Crystal, System, Method, Remark, Result
Si-site Mg at the coincidence heterointerface of CoSi₂(111) (Si termination) with Si₃N₄(0001) (β phase), "1 solute per 0.49 nm², 4:1 surface unit cell match, twist angle 0°, Si₃N₄ strain -1.2% and -1.2%", DFT (PBEsol), "not checked against measurements; an idealized interface, with no sites tried inside the Si3N4; depends on the coverage, as the cell is narrow", "minimum segregation energy over all sites, relative to a substitutional site in bulk CoSi₂ (negative if bound) -0.43 eV"
Ti substituting for Si at the Σ9 (221)[11̄0] symmetric tilt grain boundary in fluorite CoSi₂, "substitutional at the most open Si site, one solute per 1.27 nm²", r2SCAN meta-GGA, not checked against measurements, "solute binding energy relative to a substitutional site in bulk CoSi₂, negative if bound -0.49 eV"
Ag substituting for Co at the coincidence interface of Si-terminated CoSi2(111) with Ta-terminated WC-type TaN(0001), "one solute atom per 0.86 nm², matched at 7:12 surface cells, rotated by 10.9°, TaN strained by -2.2% and -2.2%", RPBE, "not checked against measurements; an idealized interface, with no sites tried inside the TaN", "minimum segregation energy over all sites, relative to a substitutional site in bulk CoSi₂ (negative if bound) -0.67 eV"